Simulation summary

r2SCAN meta-GGA gives CoRuSb4 (space group C2/m) a volume of 20.8 Å³/atom. r²SCAN+rVV10 predicts that Al(SeO3)Br·6H2O (space group R3) has a volume of 9.9 Å³/atom.